Formula  Space group  Method  Modulus of rigidity (G) [GPa]  Modulus of elasticity in tension [GPa]  measured
Zr2Be17  R-3m  DFT-r2SCAN  151  327  Young's modulus = 310 GPa (266 K)